Computed values

formula	case	functional	remark	stable charge across the gap of GaAs [e]
an As dangling bond (backed by two Ga) with added OH near the interface of Al2O3 on As-terminated GaAs(001)	0.7 Å into the GaAs from interface 1, the upper As-terminated (001) face of GaAs against Al2O3	HSE06	one site in one model; shallow levels aren't counted; a lower structure may be missing; the passivant doesn't stay bonded at the defect; the defect moves or rebonds away from this site	0.00